First-principles data

With HSE06 on r2SCAN geometries, we obtain for an O atom (bonded to 2 In and 1 Zn; to 3 In and 1 Zn without the defect; 2.98 Å from the defect) at interstitial H (charge -1; as a hydroxyl; nearest metals Zn at 2.5 Å, Ga at 2.5 Å, In at 2.6 Å, In at 2.7 Å and Zn at 3.0 Å) in amorphous InGaZnO4 of low density (5.24 g/cm³) (remark: such values missed their lab check; a learned potential made the glass; metals trap two of the electrons, and in HSE06 such forms are almost never as stable as charge +1; includes a lasting rearrangement of the glass) a quadrupole coupling C_Q of ¹⁷O of 3.82 MHz.